First-principles data

With PBE, we obtain for a (112̄0) slab of hexagonal HfGa (space group P6̄m2) (film thickness 9.4 Å) a nearest-neighbor distance averaged over all atoms of 2.840 angstrom, a slab thickness d between the centres of the outermost atoms of 7.652 angstrom and a shortest interatomic contact of 2.792 angstrom.